Simulation summary

With r2SCAN+rVV10, we obtain for AgAl2Te3I (Cm) an average Bader volume of Ag of 25.1 Å^3, an average Bader volume of Al of 8.4 Å^3, an average Bader volume of Te of 46.4 Å^3 and an average Bader volume of I of 48.5 Å^3.
With r2SCAN+U, we obtain for YFeSbO6 (P312) a size of the spin moment per iron atom with spin-orbit interaction included of 3.38 μB and a total spin mag. moment incl. SO coupling of 4.00 μB per formula unit.
Calculations on RbSnBrCl2 (P21/m) with r2SCAN+rVV10 yield an electron DOS mass m_de of 2.4 m0, an electron effective density of states (Nc) at 300 K of 9.6e+19 cm⁻³, an energy separation between the two lowest conduction bands of 0.11 eV, an effective mass of holes of 1.0 m0, a valence-band density-of-states effective mass of 5.0 m0 and a VB effective density of states at 300 K of 2.8e+20 cm⁻³.
Calculations on Rh2GeSb (Pmc21) with DFT (r2SCAN) yield a single-crystal elastic constant C44 of 85.4 GPa, a single-crystal elastic constant C55 of 99.5 GPa and a single-crystal elastic constant C66 of 77.4 GPa.
With r2SCAN+U, we obtain for SrLa₂Mn₃O₉ (P3̄m1) a modulus of elasticity in shear of 104 GPa, a Young modulus of 264 GPa, a Poisson ratio of 0.26, a calculated density of 6.41 g/cm³, a bulk modulus B of 185 GPa and a universal elastic anisotropy (A_U) of 0.01.
With r2SCAN+rVV10 shifted to the HSE06 gap, we obtain for C₁₅H₁₂N₂O₄ (P1̄) a principal index of refraction at λ = 589 nm with vibration direction 39° from c of 1.66, an index of refraction at 47° to the a-axis for a wavelength of 589 nm of 1.90 and a n (λ = 589 nm, E at 33° to b) of 2.03.
Calculations on HfRhAu (I4mm) with DFT (r2SCAN) yield an ε″ (interband, 3 eV) of 16 and an ε″ (interband, 5 eV) of 14.
With DFT (r2SCAN), we obtain for PrNiIn4 (Cmcm) an ε″ (interband, 3 eV) of 16 and an ε″ (interband, 5 eV) of 7.2.
Calculations on Pt₂RhIn (I4/mmm) with DFT (r2SCAN) yield a d_NN(Pt–In) of 2.82 Å and a d_NN(Pt–Rh) of 2.82 Å.
With DFT (r2SCAN), we obtain for Ag₄Zn₄In (I4/mmm) a real dielectric function ε_1(633 nm) of -20 and an imaginary relative permittivity (2nk) at 633 nm of 13.
Calculations on K4NiBr6 (R-3c) with r2SCAN+U+rVV10 yield a V/N of 30.8 Å3/atom.
Calculations on La₅P₄F (I4) with r2SCAN+rVV10 yield a lightness (L*) of 60, a redness (a*) of -3, a CIE b* of -3 and a metric chroma C*_ab of 4.
Calculations on CrCu4Sn (F-43m) with DFT (r2SCAN) yield an electron occupation of the 3d subshell per chromium atom of 5.0, a chromium 3d band centre (filled states only, Fermi level at zero) of -1.81 eV, an electron occupation of the 3d subshell per copper atom of 9.8, a copper 3d band centre (filled states only, Fermi level at zero) of -3.17 eV, an electron occupation of the 5s subshell per tin atom of 1.5 and a tin 5s band centre (filled states only, Fermi level at zero) of -8.08 eV.
Calculations on C₈H₆N₂O₄ (C222₁) with r2SCAN+rVV10 yield an average electron effective mass of 9.50 m0.
Calculations on YbMnSb2 (P4/nmm) with DFT (r2SCAN) yield a size of the spin moment per manganese atom with spin-orbit interaction included of 4.04 μB.
With DFT (r2SCAN), we obtain for Ti4V4Mo3 (C2/m) a theoretical electronic band gap of 0.00 eV.
With DFT (r2SCAN), we obtain for Tl₂GeF₇ (P1) a convex hull distance ΔE_hull of 44 meV per atom, a cohesive energy (E_coh) of 3.77 eV per atom, a calculated density of 5.88 g/cm³ and a formation energy per atom including spin-orbit coupling of -2.309 eV per atom.
With r2SCAN+rVV10, we obtain for Cs₂Ni₂PtSe₄ (Fmmm) a d_NN(Ni–Se) of 2.33 Å, a d_NN(Pt–Se) of 2.47 Å and a d_NN(Cs–Se) of 3.67 Å.
Calculations on CsIn(HPO₄)₂ (P2₁/c) with DFT (r2SCAN) yield an electron effective mass m_e* at 21° from a of 0.50 m0, a conduction-band effective mass at 5° from [101] of 0.56 m0 and an electron effective mass along b of 0.57 m0.
Calculations on Bi₃GaO₆ (P2₁/c) with DFT (r2SCAN) yield an average Bader charge of Bi of 1.89 e, an average Bader charge of Ga of 1.99 e and an average Bader charge of O of -1.28 e.
With DFT (r2SCAN), we obtain for LaPdAl₂Ge (I4mm) a V/N of 20.0 Å3/atom.
Calculations on HfRh₈ (I4/mmm) with DFT (r2SCAN) yield an average Bader volume of Hf of 11.3 Å^3 and an average Bader volume of Rh of 14.7 Å^3.
Calculations on Ta3Rh3Pd2 (Pmmm) with DFT (r2SCAN) yield an average Bader charge of Ta of 1.21 e, an average Bader charge of Rh of -0.70 e and an average Bader charge of Pd of -0.76 e.
Calculations on RbTlSe (P2₁/m) with r2SCAN+rVV10 yield a theoretical electronic band gap of 1.57 eV.
With DFT (r2SCAN), we obtain for LaY₂Ni₄Al₂ (C2/m) a Drude plasma frequency of 3.12 eV, a √⟨v_F²⟩ of 3.19 ×10⁵ m/s, an interconnect figure of merit ρλ of 18.4 ×10⁻¹⁶ Ω m², a minimum plasma frequency of 2.27 eV, a highest plasma frequency ω_p in any direction of 4.07 eV and a ρ × λ (best axis) of 12.5 ×10⁻¹⁶ Ω m².
Calculations on La₃MgO (Imm2) with r2SCAN+rVV10 yield a hyperbolic spectral bandwidth Δ(ħω) of 0.00 eV and a mean imaginary dielectric constant ε₂ due to interband transitions at wavelengths of 800 to 2500 nm of 33.
With DFT (r2SCAN), we obtain for KTl(SH)₂ (I4/m) a modulus of the sulfur nuclear quadrupole coupling e²Qq/h of 26.8 MHz and a highest-frequency S NQR line of 13.4 MHz.
Calculations on CdFe₂I₂Br₆ (P3̄) with r2SCAN+U+rVV10 yield an electron occupation of the 4d subshell per cadmium atom of 10, a centroid of the occupied Cd 4d PDOS (E_VBM = 0) of -8.15 eV, an electron occupation of the 3d subshell per iron atom of 6.0, a centroid of the occupied Fe 3d PDOS (E_VBM = 0) of -5.84 eV, an electron occupation of the 5p subshell per iodine atom of 5.3 and a centroid of the occupied I 5p PDOS (E_VBM = 0) of -1.33 eV.
Calculations on W(BO₃)₂ (C2/m) with r2SCAN+rVV10 yield an average Bader volume of W of 8.4 Å^3, an average Bader volume of B of 1.6 Å^3 and an average Bader volume of O of 15.5 Å^3.
With DFT (r2SCAN), we obtain for Ba2Sn2Ge (C2/m) an electric field gradient (EFG) V_zz at germanium nuclei of -6.54 ×10²¹ V/m², an electric field gradient asymmetry η at the germanium nucleus of 0.15, a modulus of the germanium nuclear quadrupole coupling e²Qq/h of 31.0 MHz and a highest-frequency Ge NQR line of 5.16 MHz.
With hybrid DFT (HSE06), we obtain for YSc₃Se₄ (Cmmm) a theoretical electronic band gap of 0.00 eV.
With DFT (r2SCAN), we obtain for La₁₂Cu₅Ga (Immm) an average Bader charge of La of 0.73 e, an average Bader charge of Cu of -1.39 e and an average Bader charge of Ga of -1.85 e.